Computed values

Compound  Symmetry  Theory  Binding energy of the lowest Q = 0 exciton [eV]  Energy of the first bright exciton [eV]  Refractive index at λ = 589 nm from the Bethe–Salpeter equation
CsRbHfCl4Br2  I-4m2  HSE06+BSE  1.728  3.526  1.896